Calculated properties

r2SCAN gives Be₃HgS₄ in P4̄3m a B0 of 86 GPa.
PBEsol predicts that Mn₃Fe₂Ge₃ in Fmmm has a B0 of 227 GPa.
PBEsol predicts that ZrNiB₄ in Cmmm has a B0 of 255 GPa.
PBEsol predicts that V₄FeGe₃ in I4/mcm has a B0 of 192 GPa.
PBEsol gives V₄MoPt₅ in P4/mmm a B0 of 277 GPa.
PBEsol predicts that Pd₂InPb₃ in Fmm2 has a B0 of 81 GPa.
PBEsol gives Ta₃In in P4/mmm a B0 of 169 GPa.
PET-OMAD-S (machine-learned potential) predicts that TaPd₂Cu in I4/mmm has a B0 of 199 GPa.
PBEsol predicts that Ta₄V₅WC₅ in P3m1 has a B0 of 253 GPa.
MACE-MPA-0 (machine-learned potential) predicts that TiCrIrZn in F4̄3m has a B0 of 202 GPa.
PBEsol predicts that Ge5Si7 in Pmm2 has a B0 of 83 GPa.
MACE-MPA-0 (machine-learned potential) gives Mn₆Fe₃CoNi₂ in Cm a B0 of 161 GPa.
PET-OMat-S (machine-learned potential) gives LaIr₂Al₃ in Cmcm a B0 of 119 GPa.
PBEsol gives WTi₂O₆ in P3̄1m a B0 of 251 GPa.
PBEsol predicts that MnFe₃Co₂ in Cmmm has a B0 of 224 GPa.
PET-OMat-S (machine-learned potential) predicts that AuCu₂Sn₄ in R3̄m has a B0 of 69 GPa.
PET-MAD-S 1.6 (machine-learned potential) predicts that Sc₁₀Ag₈SnSi in I4/mmm has a B0 of 77 GPa.
PET-OMat-S (machine-learned potential) gives PtPd₃Ag₂ in P2₁/m a B0 of 146 GPa.
MACE-MPA-0 (machine-learned potential) gives La2Sc4Ge3O2 in I4/mmm a B0 of 67 GPa.
r2SCAN predicts that SrCa₂Zn₈Ga in R3̄m has a B0 of 59 GPa.
SevenNet-0 (machine-learned potential) predicts that Sr₂CaCu₃O₆ in C2/m has a B0 of 112 GPa.
PET-MAD-S 1.6 (machine-learned potential) gives TaMo₂N₃ in P3̄1m a B0 of 285 GPa.
PET-MAD-S 1.6 (machine-learned potential) gives MoIr₅ in C2/m a B0 of 273 GPa.
PET-OMat-S+D3(BJ) (machine-learned potential) gives K₂VCl₃F in Immm (remark: not the ground state) a B0 of 32 GPa.
HSE06 gives Ti₂CSn in C2/m a B0 of 144 GPa. Experimentally, Ti2CSn (MAX 211) has a bulk modulus of 152 GPa (anvil cell compression).
r2SCAN predicts that NaSr₃PbB₃N₆ in R3̄m has a B0 of 80 GPa.
GFN1-xTB (tight binding) gives Ga₈P₂As₄BiSb in I4̄2m a B0 of 55 GPa.
MACE-MPA-0 (machine-learned potential) predicts that WNiIrCo in Ama2 has a B0 of 300 GPa.
PET-OMat-S (machine-learned potential) predicts that B4Si4Ge4As3P in P2 has a B0 of 100 GPa.
HSE06 gives cadmium metastannate in R3c a B0 of 178 GPa. Experimentally, CdSnO3 (phase not stated) has a bulk modulus of 185 GPa.
PET-OMAD-S (machine-learned potential) predicts that Ag₃GeTe₄ in Pmn2₁ has a B0 of 45 GPa.
PET-OMat-S (machine-learned potential) predicts that Mn₂Pd₃Ag₆ in C2/m has a B0 of 107 GPa.